Computed values

NbTiBa2O6 [Fm-3m] / r2SCAN+rVV10 / bulk modulus B0 185 GPa
AlTlTe2 [I4/mcm] / r2SCAN+rVV10 / volumetric mass density 6.52 g/cc / decomposition energy ΔEd (compound minus competing phases) -93 meV atom⁻¹ / cohesive energy 3.33 eV/atom
RhLiGeO4 [Imma] / HSE06 / frequency of the highest optical mode at Γ calculated with the HSE06 hybrid functional, neglecting LO–TO splitting 676 cm⁻¹ / band strength A of the most intense infrared absorption with the HSE06 hybrid functional 754 km/mol per formula unit / total IR intensity per unit volume (HSE06) 55.28 km/mol per Å³ / HSE06-calculated ratio of the strongest infrared line's strength to the summed strength of all lines 19 % / frequency ω of the mode with the highest IR intensity at the HSE06 level 449 cm⁻¹
Po5Te4I [C2/m] / r2SCAN+rVV10 / magnetic moment per atom 0.00 μ_B/atom
PtPd2S3 [P4_2/mmc], temperature: 300 / Boltzmann equation in PET-MAD, on a structure that the potential relaxed and DFT didn't / MLIP-BTE fraction of phonon thermal conductivity arising from intermode tunneling at 300 K 0.51 % / Γ_4ph/Γ_total of heat-carrying modes (300 K, BTE, ML potential) 6.3 % / phonon mean free path at which the normalized cumulative κL reaches 0.5 (BTE with an MLFF, T = 300 K) 134.0 nm / lattice thermal conductivity κa at 300 K (Boltzmann transport, ML potential) 38.64 W m⁻¹ K⁻¹ / MLIP-based phonon thermal conductivity in the b direction at 300 K from Boltzmann transport theory 38.64 W m⁻¹ K⁻¹ / lattice thermal conductivity κL in the c direction at 300 K from the phonon BTE with a machine learning interatomic potential 18.06 W m⁻¹ K⁻¹
MoGe2 [P6_222] / r2SCAN / volumetric mass density 8.88 g/cc / decomposition energy ΔEd (compound minus competing phases) 93 meV atom⁻¹ / cohesive energy 4.51 eV/atom; vs measured: MoGe2 (β, MoSi2 type, I4/mmm): density = 8.91 g/cm³ (calculated from X-ray cell)
SnNa2GeBr6 [R3] / r2SCAN+rVV10 / magnetic moment per atom 0.00 μ_B/atom
N2H8K10LiZn6RhF28 [P1] / HSE06 / calculated electronic band gap Eg with SOC included 4.44 eV
Na3Ca4(PO4)3(TeO3) [P63] / r2SCAN+rVV10 / heat of formation -2.78 eV/atom
Ta2GaFeCdCu3O12 [P-1], temperature: 300 / Boltzmann equation in PET-OMat, on a structure that the potential relaxed and DFT didn't / orientationally averaged κph at T = 300 K from the BTE with MLIP force constants 2.34 W m⁻¹ K⁻¹ / κL along the highest-κL direction (BTE, MLIP, 300 K) 2.60 W m⁻¹ K⁻¹ / lowest principal lattice thermal conductivity (LTC) at 300 K from a phonon BTE calculation with a machine learning potential (MLP) 2.18 W m⁻¹ K⁻¹ / lattice thermal conductivity anisotropy ratio κ_max/κ_min at 300 K (BTE, machine-learned potential) 1.19 / direction-averaged LTC in the isotopically pure limit at 300 K (MLP-based phonon BTE) 2.35 W m⁻¹ K⁻¹ / mean relative phonon linewidth at 300 K (BTE, machine-learning potential) 3.99 %
HfZr2Ta2O11 [C2] / r2SCAN / elastic shear modulus 42 GPa / E 117 GPa
AlNi2 [Fm-3m] / PBEsol / elastic shear modulus 23 GPa / E 65 GPa
GeSiC2 [P3m1] / r2SCAN / calculated energy band gap 2.65 eV
La4O3N [Pm-3m], (310) surface / r2SCAN / surface energy per unit area 1.10 J/m^2
CaLi2H4 [Pnma] / DD-RSH-CAM / calculated bandgap difference (lowest direct − fundamental, DD-RSH-CAM) 0.00 eV
Sn2Cs2S3 [I2_13], (301) face / r2SCAN (remark: perhaps lowered by a distortion) / surface energy per unit area 0.32 J/m^2
Cu4B9Se9 [P-1] / r2SCAN / bulk modulus B0 26 GPa
AlSiCN [P3m1] / r2SCAN / heat of formation -0.93 eV/atom
Zr4N5 [C2/m], (001) face / PBEsol / electron work function 3.65 eV
Zn2KSb2 [I4/mmm], spin-orbit: if heavy / the Boltzmann equation for a metal (on r2SCAN's electron-phonon coupling, with PBEsol's spin-orbit correction) / phonon-limited electrical resistivity at 300 K (r2SCAN, including any spin-orbit correction) 35.15 μΩ·cm / e-ph-limited resistivity at 300 K, minimised over current direction 23.53 μΩ·cm / electrical resistivity anisotropy ratio (max/min) 123.56 / r2SCAN electron mean free path at 300 K, including any spin-orbit correction 7.7 nm / electron Drude lifetime τD at T = 300 K from r2SCAN, with spin–orbit correction if any 8.4 fs / electrical resistivity of a square nanowire 8 nm wide at 300 K (r2SCAN, with any SOC correction) 31.5 μΩ·cm
GaAuZn2Te4 [I-42m], temperature: 900, bands: hse06, carriers: electrons, doping: 19 / r2SCAN's bands fitted to HSE06's (with spin-orbit coupling) / Eg of the adopted band structure in HSE06 with spin-orbit interaction 1.08 eV
Al4Si [R-3m] / r2SCAN / majority-minus-minority spin polarisation of the current 0.00 % / minimum plasma frequency over all directions 11.00 eV / maximum directional plasma frequency ωp,max 11.17 eV / resistivity–MFP product 6.0 10⁻¹⁶ Ω m² / product of bulk resistivity and mean free path along the most favourable axis 5.9 10⁻¹⁶ Ω m² / (ρλ)_max (worst axis) 6.3 10⁻¹⁶ Ω m²
WTi2O6 [P-31m] / r2SCAN+U / bulk modulus B0 235 GPa
PdSiS3 [C2/m] / r2SCAN+rVV10 / magnetic moment per atom 0.00 μ_B/atom